r2SCAN meta-GGA gives MgAuGa5 (P4/mmm) a Vzz(Mg) of 0.50 ×10²¹ V/m², a Mg quadrupolar asymmetry parameter ηQ of 0.00, an unsigned quadrupole coupling constant (QCC) of Mg of 2.42 MHz and a highest Mg NQR frequency of 0.726 MHz.

r2SCAN+rVV10 predicts that Hg3PCl3 (P-3m1) has a Vzz(P) of 3.17 ×10²¹ V/m², a P quadrupolar asymmetry parameter ηQ of 0.00, a Vzz(Cl) of -8.60 ×10²¹ V/m², a Cl quadrupolar asymmetry parameter ηQ of 0.88, an unsigned quadrupole coupling constant (QCC) of Cl of 17.0 MHz and a highest Cl NQR frequency of 9.53 MHz.

r2SCAN meta-GGA predicts that MgPt2Au (P4/mmm) has a Vzz(Mg) of -0.53 ×10²¹ V/m², a Mg quadrupolar asymmetry parameter ηQ of 0.00, an unsigned quadrupole coupling constant (QCC) of Mg of 2.53 MHz and a highest Mg NQR frequency of 0.759 MHz.

r2SCAN meta-GGA gives ZrPd6Cu (P4/mmm) a Vzz(Zr) of -2.81 ×10²¹ V/m², a Zr quadrupolar asymmetry parameter ηQ of 0.00, an unsigned quadrupole coupling constant (QCC) of Zr of 12.0 MHz, a highest Zr NQR frequency of 3.59 MHz, a Vzz(Cu) of -0.51 ×10²¹ V/m² and a Cu quadrupolar asymmetry parameter ηQ of 0.00.

r2SCAN+rVV10 predicts that Na2Se2 (P63/mmc) has a Vzz(Se) of 60.8 ×10²¹ V/m² and a Se quadrupolar asymmetry parameter ηQ of 0.00.

r2SCAN meta-GGA predicts that YSc2Al9 (P4/mmm) has a Vzz(Y) of 1.99 ×10²¹ V/m², an Y quadrupolar asymmetry parameter ηQ of 0.00, a Vzz(Sc) of -0.40 ×10²¹ V/m², a Sc quadrupolar asymmetry parameter ηQ of 0.00, an unsigned quadrupole coupling constant (QCC) of Sc of 2.10 MHz and a highest Sc NQR frequency of 0.451 MHz.

r2SCAN meta-GGA gives Ca6Ag5In (Cmmm) a Vzz(In) of 4.90 ×10²¹ V/m², an In quadrupolar asymmetry parameter ηQ of 0.11, an unsigned quadrupole coupling constant (QCC) of In of 91.5 MHz and a highest In NQR frequency of 15.2 MHz.

r2SCAN+rVV10 predicts that NaCdAlCl6 (P312) has a Vzz(Na) of -0.153 ×10²¹ V/m², a Na quadrupolar asymmetry parameter ηQ of 0.00, an unsigned quadrupole coupling constant (QCC) of Na of 0.386 MHz, a highest Na NQR frequency of 0.193 MHz, a Vzz(Cd) of 2.75 ×10²¹ V/m² and a Cd quadrupolar asymmetry parameter ηQ of 0.00.

r2SCAN meta-GGA gives Fr2RbScF6 (Fm-3m) a Vzz(Fr) of 0.00 ×10²¹ V/m², a Vzz(Rb) of 0.00 ×10²¹ V/m², a Vzz(Sc) of 0.00 ×10²¹ V/m², a Vzz(F) of 1.53 ×10²¹ V/m² and a F quadrupolar asymmetry parameter ηQ of 0.00.

r2SCAN meta-GGA gives LiDyP4O12 (C2/c) a Vzz(Li) of -0.172 ×10²¹ V/m², a Li quadrupolar asymmetry parameter ηQ of 0.29, an unsigned quadrupole coupling constant (QCC) of Li of 0.166 MHz and a highest Li NQR frequency of 0.084 MHz.

r2SCAN meta-GGA gives CaPb2As2O6 (C2/m) a Vzz(Ca) of 2.79 ×10²¹ V/m², a Ca quadrupolar asymmetry parameter ηQ of 0.93, an unsigned quadrupole coupling constant (QCC) of Ca of 2.75 MHz, a highest Ca NQR frequency of 0.534 MHz, a Vzz(Pb) of -15.7 ×10²¹ V/m² and a Pb quadrupolar asymmetry parameter ηQ of 0.34.

r2SCAN meta-GGA predicts that Rh2PdSb (I4/mmm) has a Vzz(Sb) of -4.69 ×10²¹ V/m², a Sb quadrupolar asymmetry parameter ηQ of 0.00, an unsigned quadrupole coupling constant (QCC) of Sb of 61.5 MHz and a highest Sb NQR frequency of 18.5 MHz.